bare W(110), reaction Mo(cht)(CO)3 → C10H7MoO3* + H* (by C-H scission; Mo(cht)(CO)3 = tricarbonyl(cycloheptatriene)molybdenum) at a full inhibitor layer of aniline (bound by aniline → C6H6N* + ½ H2; 2.7 per nm²), 1.48 nm² cell by r2SCAN+rVV10 (remark: not checked against measurements; from a constrained structure, not a true saddle) → E_TS relative to the separated reactants 0.57 eV, reaction barrier from the adsorbed state 1.34 eV, increase in TS energy caused by the inhibitor, relative to the uninhibited surface, each at its best site 6.68 eV
Ru(0001)-(2×2)-O (0.25 ML, hcp sites), reaction [C2H6N]* + Ru(EtCp)2 → EtCp* + [C2H6N]Ru(EtCp) (Ru(EtCp)2 = bis(ethylcyclopentadienyl)ruthenium) at a full inhibitor layer of (dimethylamino)trimethylsilane (bound by SiMe3(NMe2) → SiC3H9* + C2H6N*; 1.1 per nm²), A = 1.76 nm², P = 10 Pa by transition-state theory on rev-vdW-DF2//r2SCAN+rVV10 (remark: not checked against measurements; a lower path may exist; a structure isn't fully relaxed; from a constrained structure, not a true saddle; with estimated vibrations) → log₁₀ of the net reaction rate per surface site (s⁻¹) at 150 °C, side reactions ignored -31.1, log₁₀ of the net reaction rate per surface site (s⁻¹) at 250 °C, side reactions ignored -24.7, log₁₀ of the net reaction rate per surface site (s⁻¹) at 350 °C, side reactions ignored -20.6
OH-terminated amorphous SiO2 (4.1 OH nm⁻²), tricarbonyl(trimethylenemethane)ruthenium adsorbed on a full inhibitor layer of benzoic acid (bound by PhCOOH + OH* → C7H5O2* + H2O; 3.4 per nm²), less one molecule per cell,, 1.45 nm² supercell by ωB97M-V//r2SCAN+rVV10 (remark: not checked against measurements; one patch of a glass that a learned potential made; the slab has a lower form) → non-dissociative adsorption energy (negative if bound) -0.89 eV
amorphous TiO2 with 4.1 OH per nm², carrying the product of O-H* + Ru(C6H6)(chd) → O-Ru(C6H6)(chd·H)*, reaction Ru(C6H6)(chd·H)* + H2 → RuH(C6H6)(chd·H)* + H* (with that H on an atom that held the fragment), 1.46 nm² cell, gas at 10 Pa by transition-state theory on r2SCAN+rVV10 (remark: not checked against measurements; a lower path may exist; one patch of a glass that a learned potential made; with estimated vibrations) → lg(A/s⁻¹) for the forward reaction of the adsorbed reactant, T = 250 °C 13.0, log10 k_fwd (k_fwd in s⁻¹, adsorbed reactant) at 250 °C 1.7
pristine Cu(111), reaction HfCl4 → HfCl3* + Cl* at a full inhibitor layer of CF3C2H4SH (bound by CF3C2H4SH → C3H4SF3* + ½ H2; 6.1 per nm²), less one molecule per cell,, A = 1.48 nm², P = 10 Pa by transition-state theory on r2SCAN+rVV10 (remark: not checked against measurements; the inhibitors move aside, over an unknown barrier; the reference layer relaxed to a lower form; the top may be a constrained point on the way into the layer; with estimated vibrations) → lg(A/s⁻¹) for the forward reaction of the adsorbed reactant, T = 250 °C 12.7, log10 k_fwd (k_fwd in s⁻¹, adsorbed reactant) at 250 °C -0.8
TiN(111), with a full layer of O in the places of the next N, and H on one O in three, carrying the product of O-H* + Mo(MeCp)(CO)2(NO) → O-Mo(CO)2(NO)* + MeCpH, H2 adsorbed, 0.93 nm² supercell by r2SCAN+rVV10 (remark: not checked against measurements) → non-dissociative adsorption energy (negative if bound) -0.11 eV
OH-terminated amorphous HfO2 (6.7 OH nm⁻²), reaction O-[C3H9Si]* + InCp → O-In* + [C3H9Si]C5H5 (InCp = (cyclopentadienyl)indium) at a full inhibitor layer of (dimethylamino)trimethylsilane (bound by SiMe3(NMe2) + H* → SiC3H9* + C2H7N; 2.5 per nm²), less one molecule per cell,, A = 1.19 nm², P = 10 Pa by transition-state theory on optB88-vdW//r2SCAN+rVV10 (remark: not checked against measurements; one patch of a glass that a learned potential made; with estimated vibrations) → log10 k_fwd (k_fwd in s⁻¹, adsorbed reactant) at 250 °C -11.9
OH-terminated amorphous Al2O3 (7.2 OH nm⁻²), reaction O-H* + MoO2(acac)2 → O-MoO2(acac)* + Hacac (MoO2(acac)2 = bis(acetylacetonato)dioxomolybdenum) at a full inhibitor layer of acetic acid (bound by AcOH + OH* → C2H3O2* + H2O; 5.4 per nm²), less one molecule per cell,, A = 1.11 nm², P = 10 Pa by transition-state theory on rev-vdW-DF2//r2SCAN+rVV10 (remark: not checked against measurements; one patch of a glass that a learned potential made; the inhibitors move aside, over an unknown barrier; the reference layer relaxed to a lower form; the slab has a lower form; with estimated vibrations) → log₁₀ of the net reaction rate per surface site (s⁻¹) at 150 °C, side reactions ignored -24.5, log₁₀ of the net reaction rate per surface site (s⁻¹) at 250 °C, side reactions ignored -20.7, log₁₀ of the net reaction rate per surface site (s⁻¹) at 350 °C, side reactions ignored -18.1
a-Ta2O5 at 4.7 OH nm⁻² with surface-bound O-MoO2(acac)* from the MoO2(acac)2 + O-H* ligand-exchange step with Hacac elimination, reaction MoO2(acac)* + H2 → MoHO(OH)(acac)*, A = 1.27 nm², P = 10 Pa by transition-state theory on rev-vdW-DF2//r2SCAN+rVV10 (remark: not checked against measurements; one patch of a glass that a learned potential made; the precursor's own reaction is doubtful; the product can fall back, so it assumes a further step that takes 1 s; the reference surface relaxed to a lower form; the slab has a lower form; with estimated vibrations) → log₁₀ of the net reaction rate per surface site (s⁻¹) at 150 °C, side reactions ignored -21.4, log₁₀ of the net reaction rate per surface site (s⁻¹) at 250 °C, side reactions ignored -19.4, log₁₀ of the net reaction rate per surface site (s⁻¹) at 350 °C, side reactions ignored -18.1, log₁₀ of the net reaction rate per surface site (s⁻¹) at 450 °C, side reactions ignored -17.2
Si(100)-(2×1), with one Cl on each dimer atom, reaction Cl* + Hf(NEtMe)4 → NEtMe* + HfCl(NEtMe)3 (Hf(NEtMe)4 = tetrakis(ethylmethylamido)hafnium), 1.18 nm² cell by rev-vdW-DF2//r2SCAN+rVV10 (remark: r2SCAN+rVV10 missed its lab check on barriers; a lower path may exist; an electron probably moves on adsorption; crowded by its periodic images) → reaction barrier from the adsorbed state 1.34 eV
pristine Rh(111), reaction [C6H6N]* + HfCl4 → Cl* + [C6H6N]HfCl3 at a full inhibitor layer of aniline (bound by aniline → C6H6N* + ½ H2; 3.0 per nm²), 0.99 nm² supercell by r2SCAN+rVV10 (remark: not checked against measurements; r2SCAN+rVV10's magnetism here may be an artefact) → reaction energy before product desorption, relative to the separated reactants -1.57 eV
Mo(110), with half a layer of O in threefold hollows (2×1), bis(ethylcyclopentadienyl)ruthenium adsorbed on a full inhibitor layer of (dimethylamino)trimethylsilane (bound by SiMe3(NMe2) → SiC3H9* + C2H6N*; 1.1 per nm²), 1.82 nm² cell by rev-vdW-DF2//r2SCAN+rVV10 (remark: not checked against measurements) → non-dissociative adsorption energy (negative if bound) -0.79 eV